Computed values

Ba2RhGa2 in C2/m | r²SCAN | Bader volume averaged over Ba sites: 30.6 Å³ | Bader volume averaged over Rh sites: 26.9 Å³ | Bader volume averaged over Ga sites: 28.0 Å³
LiBaCuAs2 in I-4m2 | r²SCAN | imaginary part of the interband dielectric function at 3 eV: 9.6 | imaginary part of the interband dielectric function at 5 eV: 8.7
SrAgGa6 in P4/mmm | r²SCAN | imaginary part of the interband dielectric function at 3 eV: 19 | imaginary part of the interband dielectric function at 5 eV: 4.8
Fe2Pd9Sb in P4/mmm | r²SCAN | orbital-resolved DOS at EF for Fe 3d (eV⁻¹ per Fe atom): 0.42 | orbital-resolved DOS at EF for Pd 4d (eV⁻¹ per Pd atom): 0.49 | orbital-resolved DOS at EF for Sb 5s (eV⁻¹ per Sb atom): 0.034 | orbital-resolved DOS at EF for Sb 5p (eV⁻¹ per Sb atom): 0.45
MgRh2P2 in I4/mmm | r²SCAN | real relative permittivity (n² − k²) at 633 nm: 4.8 | imaginary permittivity ε″ at 633 nm: 16
SbO(PO4) in Fddd | r²SCAN + SOC | energy separation of the spin-split valence bands: 0.00 meV | valence-band spin-splitting coefficient α: 0.00 eV Å | spin splitting ΔCB: 0.00 meV | spin-splitting strength α in the conduction band: 0.00 eV Å
NpPu2N3 in Immm | r²SCAN | E_f: -1.57 eV per atom
MgHgZn2Se4 in I-42m | r²SCAN+rVV10 | VB1–VB2 splitting: 0.00 eV